Computed values

Formula & Symmetry & System & Method & Result \\
\hline
LuTiGe & P4/nmm & - & DFT (PBEsol) & (ρλ)_c 46.70 10⁻¹⁶ Ω m² \\
ZnNiLaGe₂ & I4̄m2, #119 & lattice parameters set to LaPdZnGe₂ values & DFT (PBEsol) & (ρλ)_c 23.58 10⁻¹⁶ Ω m² \\
Ir₅Ni & P6̄m2, #187 & - & r2SCAN meta-GGA & (ρλ)_c 6.577 10⁻¹⁶ Ω m² \\
In₃P₂As & P3̄m1, #164 & +0.5% [0001] uniaxial strain & r2SCAN meta-GGA & (ρλ)_c 12.51 10⁻¹⁶ Ω m²; energy difference ΔE with respect to the unstrained lattice 0.196 meV per atom; applied uniaxial stress (σ > 0 for tension) 0.457 GPa \\